Simulation summary

## VSc₂N₃ (P6₃/mmc, hexagonal)
DFT (r2SCAN) results
formation energy: -1.84 eV/atom

## Ti₂Ba₃O₇ (Fmm2, orthorhombic)
AFQMC on the volume (with the RPA's size correction) results
bulk modulus by AFQMC: 103 GPa
volume by AFQMC: 14.34 Å³ per atom
correction by AFQMC to the volume: -0.4 %

## IrNbAlTe₅ (Pnma, orthorhombic)
r2SCAN+rVV10 results
density: 7.33 g/cm³
energy above competing phases: 33 meV/atom
cohesive energy: 4.30 eV/atom
states at Fermi level: 0.22 per eV per atom

## PtSr₃Te₄ (C2/m, monoclinic)
DFT (r2SCAN) results
volume: 34.6 Å³/atom